With r2SCAN+rVV10, we obtain for a shorted FeCAP made of (001)-oriented Pca21 Hf0.5Zr0.5O2 and Mo(110) electrodes (8 cation planes thick, ordered alloy, bcc Mo strained to fit the film, abrupt single-domain model, polarization counted from cubic fluorite, with Nb in place of the metal of the electrode's first plane at its top interface, polarized away from the top interface, planes counted from the interface that the polarization points away from) (remark: not checked against measurements) a mean cation Bader charge in cation plane 1 of 2.36 e, a mean cation Bader charge in cation plane 2 of 2.67 e, a mean cation Bader charge in cation plane 3 of 2.67 e, a mean cation Bader charge in cation plane 4 of 2.67 e, a mean cation Bader charge in cation plane 5 of 2.67 e and a mean cation Bader charge in cation plane 6 of 2.67 e.

Calculations on the removal of one surface atom as SiF4(g) on initially pristine α-quartz SiO2(0001) siloxane surface in which 3.5 oxygen atoms per nm² have each been exchanged for 2 F (1.44 nm² cell) with RPBE//r2SCAN+rVV10 (remark: not checked against measurements; a rebuilt layer, which a real surface needn't reach; an upper bound) yield a removal energy (at the easiest site found, with any ligands taken from the surface) of 3.34 eV.

With r2SCAN+rVV10, we obtain for a shorted FeCAP made of (111)-oriented Pca21 HfO2 and Re(0001) electrodes (6 cation planes thick, hcp Re strained to fit the film, abrupt single-domain model, polarization counted from cubic fluorite, planes counted from the interface that the polarization points away from) (remark: not checked against measurements) a mean cation Bader charge in cation plane 1 of 2.57 e, a mean cation Bader charge in cation plane 2 of 2.66 e, a mean cation Bader charge in cation plane 3 of 2.66 e, a mean cation Bader charge in cation plane 4 of 2.66 e, a mean cation Bader charge in cation plane 5 of 2.66 e and a mean cation Bader charge in cation plane 6 of 2.51 e.

With r²SCAN, we obtain for a boron interstitial in ordered Mg0.125Zn0.875Se (F-43m) (an ordered alloy) (remark: the spin is unsure; a lower state may be missing) a unpaired electrons (charge +1) of 0.0, a unpaired electrons (charge 0) of 1, a unpaired electrons (charge -1) of 0.0 and a local moment on the B atom (charge 0, in its PAW sphere) of 0.17 μB.

With ωB97M-V/SMD//B3LYP-D4, we obtain for the second intermediate in the aqueous cleavage of the B-N bond of B(NH2)2-NHB(NH2)2 (a cluster model of boron nitride) by water (helped by H3PO4) (3 further explicit waters, etchant at 1 mol/L, associative path; at this point: adduct) a B-N Wiberg bond order (bond to the leaving group) of 0.87, an intrinsic atomic orbital charge on the central B of 0.79 e, an intrinsic atomic orbital charge on the leaving N of -0.85 e and a B-O Wiberg bond order (new bond) of 0.89.

Calculations on an O atom (bonded to 4 In; 3.91 Å from the defect) at an O vacancy holding one H (charge +1; as H on metal; the missing O was bonded to 3 In and 1 Ga; nearest metals In at 2.1 Å, Ga at 2.2 Å, In at 2.2 Å, In at 2.5 Å and In at 3.4 Å) in amorphous In-Ga-O with In:Ga = 3:1 with r²SCAN (remark: not checked against measurements; a learned potential made the glass; without the cell's charged background, about 0.2 eV higher per unit of positive charge; with the core hole its sign may differ) yield an initial-state O 1s binding-energy shift (relative to its element's mean in the defect-free film) of -0.25 eV and an initial-state O 1s binding-energy shift (relative to the same atom without the defect) of 0.04 eV.

Calculations on oxygen-vacancy–sulfur complex near the interface of an amorphous La2O3 film on amorphous SiO2 (1.8 Å into the amorphous La2O3 from interface 1) with HSE (remark: one site in one model; a metastable level; the glass itself may hold the carrier; includes a wider rearrangement of the stack; its depth differs with its charge; a broken-symmetry spin state; this method missed its lab check) yield a transition level above valence band of amorphous La2O3 (-1/-2) of 4.63 eV.

Calculations on an O atom (bonded to 2 In and 1 Ga; 3.03 Å from the defect) at an O vacancy (charge 0; the missing O was bonded to 1 Ga and 3 Zn; nearest metals Zn at 1.6 Å, Ga at 1.7 Å, Zn at 2.3 Å, Zn at 2.5 Å and In at 3.2 Å) in non-crystalline In–Ga–Zn oxide with [In]:[Ga]:[Zn] = 3:2:1 with HSE06 on r2SCAN geometries (remark: such values missed their lab check; a learned potential made the glass) yield a quadrupole coupling C_Q of ¹⁷O of 5.49 MHz.

With r2SCAN with half a core hole, we obtain for an O atom (neighbours Ga at 1.80 Å (which has 4 O), Zn at 1.90 Å (4 O), Zn at 1.93 Å (4 O)) in non-crystalline In–Ga–Zn oxide with [In]:[Ga]:[Zn] = 1:2:1 (defect-free, quenched sample 6, 1 eV broadening, energy scale calibrated to ZnO's measured peak) (remark: not checked against measurements; a learned potential made the glass) a peak cross-section of the O K-edge absorption (1st of 2 peaks) of 1.30 Mb and a peak cross-section of the O K-edge absorption (2nd of 2 peaks) of 1.08 Mb.

Calculations on a single Cr adatom on free-standing pristine graphene under 4% biaxial tensile strain with rev-vdW-DF2 on r2SCAN+rVV10 geometries (remark: not checked against measurements; assumes that the spin changes freely) yield a barrier to pass through the sheet from its deepest site of 5.77 eV.

With r2SCAN+rVV10, we obtain for a single Ni adatom on Cu(100) under 3% of biaxial compression (remark: this method missed its lab check on metal adatoms) an adsorption energy from the free atom (negative if bound) of -3.387 eV.

With r²SCAN, we obtain for one impact of a neutral 25 eV F atom on bare monoclinic HfO2(-111) slab (incident along the normal, on a line that passes 0.80 Å from O 1.2 Å below the top and 1.59 Å from Hf 1.2 Å below the top, slab at 0 K, at the moment of the greatest force on the projectile) (remark: not checked against measurements; one trajectory, not a mean) a potential energy (relative to the slab at rest and the projectile far away) of 9.46 eV.

With LAK on r2SCAN geometries, we obtain for an O atom (bonded to 2 In and 2 Zn; 2.58 Å from the defect) at an O vacancy holding one H (charge -1; as H on metal; the missing O was bonded to 4 In; nearest metals In at 2.0 Å, In at 2.2 Å, In at 2.3 Å, In at 2.6 Å and Zn at 3.5 Å) in amorphous In-Zn-O with In:Zn = 2:1 (remark: such values missed their lab check; a learned potential made the glass; it may ionize in a larger cell; metals trap two of the electrons, and in HSE06 such forms are almost never as stable as charge +1) a quadrupole coupling C_Q of ¹⁷O of 2.97 MHz.

With DD-r2SCAN, we obtain for the strontium–scandium complex (Sr_{Hf}–Sc_{Hf}) in ordered Hf0.5Zr0.5O2 (Pc) (an ordered alloy, in its lowest form at each charge) (remark: not checked against measurements) a relaxation volume (charge -1, Fermi level at the valence band top) of 13.7 Å³, a relaxation volume (charge -1, Fermi level at the conduction band bottom) of 11.6 Å³, a slope of the formation energy with tensile biaxial strain in the (001) plane (charge -1, Fermi level at the valence band top) of -186 meV/% and a slope of the formation energy with tensile strain under uniaxial stress along [100] (charge -1, Fermi level at the valence band top) of -68 meV/%.

With RPBE//rev-vdW-DF2, we obtain for the reaction SiCl4* → SiCl3* + Cl* on Ni-terminated δ-Ni2Si(100) (axes b < a < c) precovered with 5.7 Cl per nm² (1.05 nm² cell) (remark: DFT didn't follow the whole path; the reactant is unbound in this method, so this means little) an activation barrier from the adsorbed reactant of 1.26 eV.

Calculations on F atom adsorbed on Rh(111) at a F precoverage of 11.9 nm⁻² (1.01 nm² cell) with optB88-vdW//rev-vdW-DF2 (remark: the same calculation in rev-vdW-DF2 missed its lab check on clean surfaces) yield an adsorption energy (negative if bound) of -2.31 eV and a change in adsorption energy from the clean surface (positive if weaker) of 1.43 eV.